Computed values

According to ωB97X-D3(BJ), the gas-phase conversion of Ta(NH2)3F2 to Ta(NH2)4F via protonolysis by NH3 with release of HF has a reaction entropy at 298 K and 1 bar of -2.1 J/(mol K) and a zero-point contribution to the reaction enthalpy of -0.5 kJ/mol.
According to LAK on r²SCAN geometries, Tl-doped GaP (F-43m, 7.7×10²⁰ cm⁻³, 3.12% of Ga sites substituted) (neutral dopants on a regular lattice, r2SCAN cell of the dopant-free crystal, SOC off) (remark: not checked against measurements) has a shift of the valence band edge on doping (aligned at the host's cores) of 0.040 eV, a spectral weight kept by the valence band edge of 97 %, a share of the valence band edge on Tl of 1.8 %, a shift of the conduction band edge on doping (aligned at the host's cores) of -0.004 eV, a spectral weight kept by the conduction band edge of 96 % and a share of the conduction band edge on Tl of 4.4 %.